Calculated properties

Calculations on Bi3Te2Se (P3m1) ((0001) biaxial strain, ε∥ = -2.4%, ε⊥ = 0) with PBE+D3(BJ) (remark: doubtful: the gap is so narrow that the bands may be inverted) yield an effective mass of electrons of 0.09 m₀.
With DFT-PBEsol, we obtain for InScN2 (P3m1) (-1% (0001) biaxial strain) a strain perpendicular to the (0001) plane of 1.279 %.